Simulation summary

Crystal	Space group	System	Functional	Remark	Theoretical E_g [eV]	experimental value
trigonal tellurium(10-11) slab	-	9.5 Å film	HSE03	doubtful: the step to a band edge, which was taken from another method's bands, may not hold here	0.3	bulk Te (hexagonal, P3121): band gap = 0.33 eV
MgO2Zn	#123	-	PBEsol+D3(BJ)	-	1.7	Mg0.5Zn0.5O (alloy): band gap = 4.5 eV (film)
ClCsO3(100) slab	#31	6.6 Å film	HSE06@PBE	-	6.6	-
O3-NaO2Ti(11-20) slab	-	4.5 Å film	DFT (PBE)	-	0.0	-
NbSSe	R3m	sheet, 3 layers	PBE+D2	-	0.0	-
yttrium orthoaluminate	#167	-	HSE06@PBE	-	7.0	-
TaW2	-	(10-10) surface slab, about 8 Å thick ({211} on the underlying cubic axes), with Re for the outermost W	DFT (PBEsol)	-	0.0	-
Ag2AlCu(100) slab	#119	7.7 Å film	DFT (PBE)	-	0.0	-
Ga2AlAs2Sb	P3m1	-	PBE+D3(BJ)	-	0.0	-
CdCl2-type magnesium dichloride	-	freestanding sheet, 2 layers	PBE+D3(BJ)	-	5.9	bulk MgCl2 (R-3m): band gap = 9.2 eV
Ge7Si(110) slab	#12	13.0 Å film, hydrogen-capped	DFT (PBE)	-	0.4	-
Al2Ni(001) slab	#71	8.0 Å film	DFT (PBEsol)	-	0.0	-
SSe3SiSn	-	freestanding sheet	HSE03	-	0.6	-
PbSb2Te4	R-3m	-	rev-vdW-DF2	-	0.2	-
Ti3Nb	I4/mmm	(100) surface, 8.0 Å film	DFT (PBE)	-	0.0	bulk Ti3Nb (phase not stated): band gap = 0 eV (a metal, no gap)
AlB2N4Sc	#6	-	B3LYP	-	3.8	-
HfW	Cmmm	-	DFT (PBEsol)	-	0.0	-
sodium hydride(110) slab	#225	10.2 Å film	DFT (PBEsol)	-	2.8	-
LuF3	P-3m1	(10-10) surface, 6.7 Å film	HSE06@PBE	-	9.5	-
aluminum monoxycarbide	#187	-	DFT (PBE)	-	1.9	-
AlAsInP(11-20) slab	#156	6.2 Å film	HSE06@PBE	-	1.5	-
Ta2O5	C2/m	(001) surface, 10.3 Å film	DFT (PBEsol)	-	1.9	bulk Ta2O5 (phase not stated): band gap = 4.0 eV
CdCu4MgSe8Si2	#6	-	HSE06 hybrid DFT	-	1.8	-
zincblende mercuric selenide(110) slab	-	17.4 Å film	HSE06 hybrid DFT	-	0.7	bulk HgSe (F-43m): band gap = 0.0 eV (zero-gap material)
In2PSb(11-20) slab	#160	6.6 Å film	DFT (PBEsol)	-	0.3	-
NbS2	P63/mmc	sheet, 1 layer	PBE+D3(BJ)	-	0.0	bulk NbS2 (2H, P63/mmc): band gap = 0 eV (a metal, no gap)
Nb2MoWSe8	-	sheet	GFN1-xTB (tight binding)	doubtful: the gap is so narrow that the bands may be crossed or inverted	0.0	-
L12 MnZn3(111) slab	-	8.8 Å film	DFT (PBEsol)	not the ground state	0.0	-
zircon-type yttrium orthovanadate	-	-	DFT (PBEsol)	-	2.9	optical gap = 4.0 eV (absorption edge, approximate)
Ca2Au2Pb	P4/mbm	(100) surface, 11.7 Å film	DFT (PBE)	-	0.0	-
Cd2Hg3Se2Te3(010) slab	#8	6.9 Å film	HSEsol	-	1.7	-
Al6As3P2Sb(010) slab	#8	18.2 Å film	SCAN	-	1.6	-